First-principles data

Formula & Space group & Case & Theory & Remark & Work function φ [eV] \\
\hline
tetragonal YCu$_4$P$_2$ (001) & P4$_2$/mnm & 5.6 Å film & hybrid DFT (HSE06) & - & 4.09 \\
LaSc$_2$Al$_3$ & - & film, in (110) orientation,, about 12 Å thick (on the ordered crystal's own axes), with Zn for the outermost Al & DFT (r2SCAN) & - & 3.34 \\
Mg2FeGa3 & P63/mmc & (10-10) surface, 13.5 Å film & DFT-LDA & - & 3.70 \\
monoclinic ordered MoSe$_{1.5}$Te$_{0.5}$ & Pm & nanosheet, 2 layers & DFT-LDA & doubtful & 5.40 \\
tetragonal HfTiZnGa (100) & I-4m2 & 6.2 Å film & DFT (r2SCAN) & - & 3.95 \\
monoclinic Ti$_2$Sn$_3$Se$_{10}$ & C2/m & nanosheet, 1 layer & HSE06+D3(BJ) & - & 6.11 \\
VCr & Fd-3m & (111) surface, 13.3 Å film & MS-B86bl & - & 3.93 \\
AlB2-type TbB$_2$ (11-20) & - & 8.0 Å film & DFT (PBEsol) & - & 2.88 \\